{"compound": "Heusler SnPd₂Y", "system": "at 5 GPa", "method": "SOGGA", "density of states within about 0.2 eV of the Fermi level [states/eV per atom]": 0.499, "mean Fermi velocity [10⁵ m/s]": 5.007}
{"compound": "Zn₃Ge₅", "space_group": "R3̄m", "method": "M11-L", "remark": "doubtful", "density of states within about 0.2 eV of the Fermi level [states/eV per atom]": 0.342}
{"compound": "ordered CdS₀.₅Te₀.₅", "space_group": "R3̄m", "system": "at 2 GPa", "method": "LDA (VWN)", "density of states within about 0.2 eV of the Fermi level [states/eV per atom]": 0.269, "mean Fermi velocity [10⁵ m/s]": 5.221}
{"compound": "CuScY", "space_group": "I4mm", "method": "HSE06", "density of states within about 0.2 eV of the Fermi level [states/eV per atom]": 0.621, "mean Fermi velocity [10⁵ m/s]": 3.400, "shear modulus (Hill average) [GPa]": 36.49, "Young's modulus (Hill average) [GPa]": 91.66, "elastic constant C11 [GPa]": 112.5, "elastic constant C12 [GPa]": 32.26}
{"compound": "Ta₂Hf", "space_group": "P6/mmm", "method": "r²SCAN", "density of states within about 0.2 eV of the Fermi level [states/eV per atom]": 1.061, "mean Fermi velocity [10⁵ m/s]": 3.821, "Drude plasma energy (mean over directions) [eV]": 5.340, "Drude plasma energy (in the basal plane) [eV]": 5.471, "Drude plasma energy (along c) [eV]": 5.068, "resistivity times mean free path, ρλ (mean over directions) [10⁻¹⁶ Ω m²]": 8.841}
{"compound": "Ir₂FeMo", "space_group": "I4̄m2", "method": "HSE06", "density of states within about 0.2 eV of the Fermi level [states/eV per atom]": 0.544, "mean Fermi velocity [10⁵ m/s]": 4.649}
{"compound": "HfFeF₆", "space_group": "R3̄m", "method": "PBEsol", "remark": "doubtful: two programs disagree under PBEsol", "density of states within about 0.2 eV of the Fermi level [states/eV per atom]": 0.815}
{"compound": "MnCr₂Ta", "space_group": "F4̄3m", "system": "+2.4% equibiaxial strain in (111)", "method": "rSCAN", "density of states within about 0.2 eV of the Fermi level [states/eV per atom]": 0.502, "mean Fermi velocity [10⁵ m/s]": 2.359}
{"compound": "TiHf₂N", "space_group": "Immm", "method": "HSE06", "density of states within about 0.2 eV of the Fermi level [states/eV per atom]": 0.342, "mean Fermi velocity [10⁵ m/s]": 4.950}
{"compound": "Au₂ZnCaBa", "space_group": "I4̄m2", "method": "HSE06", "density of states within about 0.2 eV of the Fermi level [states/eV per atom]": 0.509}
{"compound": "AgLiCdO2", "space_group": "P3m1", "system": "on the lattice of NaLiCdO2", "method": "r²SCAN", "density of states within about 0.2 eV of the Fermi level [states/eV per atom]": 0.386}
{"compound": "platinum ditelluride", "space_group": "Pnnm", "method": "LAK", "density of states within about 0.2 eV of the Fermi level [states/eV per atom]": 0.653}
{"compound": "Pt₂TaS₂Se₄", "space_group": "P3m1", "method": "r²SCAN", "density of states within about 0.2 eV of the Fermi level [states/eV per atom]": 0.256}
{"compound": "EuGe2-type barium disilicide", "system": "at 2 GPa", "method": "PBEsol", "density of states within about 0.2 eV of the Fermi level [states/eV per atom]": 0.384, "Drude plasma energy (mean over directions) [eV]": 4.245, "Drude plasma energy (in the basal plane) [eV]": 4.564, "Drude plasma energy (along c) [eV]": 3.520, "resistivity times mean free path, ρλ (mean over directions) [10⁻¹⁶ Ω m²]": 19.07, "resistivity times mean free path, ρλ (in the basal plane) [10⁻¹⁶ Ω m²]": 17.12}
{"compound": "ordered Hf₀.₅Ti₁.₅Cu", "space_group": "P4mm", "method": "PBEsol", "density of states within about 0.2 eV of the Fermi level [states/eV per atom]": 0.588, "shear modulus (Hill average) [GPa]": 59.23, "Young's modulus (Hill average) [GPa]": 155.0, "elastic constant C11 [GPa]": 210.8, "elastic constant C12 [GPa]": 81.07, "elastic constant C13 [GPa]": 113.6}
{"compound": "Fe₄YMg", "space_group": "F4̄3m", "method": "r2SCAN+rVV10", "density of states within about 0.2 eV of the Fermi level [states/eV per atom]": 0.721, "spin polarisation near the Fermi level [%]": -60.27, "largest spin moment on one atom [μB]": 2.675}
{"compound": "AgSi", "space_group": "P2₁/m", "method": "HSE06", "density of states within about 0.2 eV of the Fermi level [states/eV per atom]": 0.198, "mean Fermi velocity [10⁵ m/s]": 10.79}
{"compound": "BaPtZnIn", "space_group": "R3m", "method": "HSE12s+SOC", "density of states within about 0.2 eV of the Fermi level [states/eV per atom]": 0.457, "mean Fermi velocity [10⁵ m/s]": 5.228}
{"compound": "Cu₂BaBP", "space_group": "I4mm", "method": "vdW-DF", "density of states within about 0.2 eV of the Fermi level [states/eV per atom]": 0.433}
{"compound": "Hf4IrAu", "space_group": "P4/mmm", "method": "WC", "density of states within about 0.2 eV of the Fermi level [states/eV per atom]": 0.504}
{"compound": "InZnCuBa", "space_group": "R3m", "method": "MS-B86bl", "density of states within about 0.2 eV of the Fermi level [states/eV per atom]": 0.697, "mean Fermi velocity [10⁵ m/s]": 4.166}
{"compound": "In2Ga2N3As", "space_group": "Pmm2", "system": "+3.6% biaxial strain in the (010) plane, other dimensions held", "method": "HSE06", "density of states within about 0.2 eV of the Fermi level [states/eV per atom]": 0.083, "energy relative to the unstrained cell [meV/atom]": 34.50, "mean in-plane stress, positive in tension [GPa]": 8.995}
{"compound": "WHf₄", "space_group": "I4/m", "method": "HSEsol", "density of states within about 0.2 eV of the Fermi level [states/eV per atom]": 0.894}
{"compound": "Ga₂NP", "space_group": "R3m", "system": "ε = +2% along [11̄00], all other strain components zero", "method": "r²SCAN", "density of states within about 0.2 eV of the Fermi level [states/eV per atom]": 0.058, "energy relative to the unstrained cell [meV/atom]": 3.672, "uniaxial stress, positive in tension [GPa]": 3.713}